DFT results

Task: estimate the r2SCAN+rVV10 result for orthorhombic NbTe3 (Cmcm).
Answer: plasma frequency along a 4.42 eV, plasma frequency along b 1.50 eV, plasma frequency along c 2.75 eV and highest plasma frequency of any direction 4.42 eV

Task: estimate the r2SCAN+rVV10 result for trigonal Pt2CuSn2 (P-3m1).
Answer: plasma frequency along a 5.53 eV, plasma frequency along b 5.53 eV, plasma frequency along c 4.29 eV and highest plasma frequency of any direction 5.53 eV

Task: estimate the r2SCAN+rVV10 result for trigonal Sb2As (P-3m1).
Answer: plasma frequency along a 10.64 eV, plasma frequency along b 10.64 eV, plasma frequency along c 10.47 eV and highest plasma frequency of any direction 10.64 eV

Task: estimate the r2SCAN+rVV10 result for monoclinic SrCa3Al2Ge2O12 (Pm).
Answer: plasma frequency along a 2.20 eV, plasma frequency along b 2.27 eV, plasma frequency along c 2.20 eV and highest plasma frequency of any direction 2.27 eV

Task: estimate the r2SCAN+rVV10 result for orthorhombic NaIn2S3 (Immm).
Answer: plasma frequency along a 4.69 eV, plasma frequency along b 4.07 eV, plasma frequency along c 1.52 eV and highest plasma frequency of any direction 4.69 eV

Task: estimate the r2SCAN+rVV10 result for orthorhombic TlBa2PbO6 (Pmna).
Answer: plasma frequency along a 2.26 eV, plasma frequency along b 2.35 eV, plasma frequency along c 2.30 eV and highest plasma frequency of any direction 2.35 eV

Q: What does r2SCAN+rVV10 give for monoclinic NbO2 (P21/c)?
A: The plasma frequency along a is 2.14 eV, the plasma frequency along b is 2.66 eV, the plasma frequency along c is 2.74 eV and the highest plasma frequency of any direction is 2.79 eV.

Task: estimate the r2SCAN+rVV10 result for monoclinic TiNbS4 (P2/m).
Answer: plasma frequency along a 3.81 eV, plasma frequency along b 4.34 eV, plasma frequency along c 1.27 eV and highest plasma frequency of any direction 4.34 eV

Q: What does r2SCAN+rVV10 give for rhombohedral Cd3In (R-3m)?
A: The plasma frequency along a is 9.06 eV, the plasma frequency along b is 9.06 eV, the plasma frequency along c is 7.32 eV and the highest plasma frequency of any direction is 9.06 eV.

Q: What does r2SCAN+rVV10 give for rhombohedral In4Sn (R-3m)?
A: The plasma frequency along a is 9.67 eV, the plasma frequency along b is 9.67 eV, the plasma frequency along c is 9.34 eV and the highest plasma frequency of any direction is 9.67 eV.

Q: What does r2SCAN+rVV10 give for cubic Ba2HfNbO6 (Fm-3m)?
A: The plasma frequency along a is 3.38 eV, the plasma frequency along b is 3.38 eV, the plasma frequency along c is 3.38 eV and the highest plasma frequency of any direction is 3.38 eV.

Task: estimate the r2SCAN+rVV10 result for Y3Te2Se2 (C2/m).
Answer: plasma frequency along a 2.66 eV, plasma frequency along b 3.71 eV, plasma frequency along c 2.80 eV and highest plasma frequency of any direction 3.71 eV

Q: What does r2SCAN+rVV10 give for hexagonal ScTe (P-6m2)?
A: The plasma frequency along a is 2.21 eV, the plasma frequency along b is 2.21 eV, the plasma frequency along c is 2.44 eV and the highest plasma frequency of any direction is 2.44 eV.

Q: What does r2SCAN+rVV10 give for monoclinic TiWO4 (C2/m)?
A: The plasma frequency along a is 1.76 eV, the plasma frequency along b is 1.57 eV, the plasma frequency along c is 1.86 eV and the highest plasma frequency of any direction is 2.12 eV.

Q: What does r²SCAN give for Hf14Zr2C9 (R-3m)?
A: The plasma frequency along a is 2.39 eV, the plasma frequency along b is 2.39 eV, the plasma frequency along c is 1.43 eV and the ratio of the middle to the lowest plasma frequency is 1.7.

Q: What does r2SCAN+rVV10 give for tetragonal Cs2RbBaBi4O12 (P4/mmm)?
A: The plasma frequency along a is 2.82 eV, the plasma frequency along b is 2.82 eV, the plasma frequency along c is 2.04 eV and the highest plasma frequency of any direction is 2.82 eV.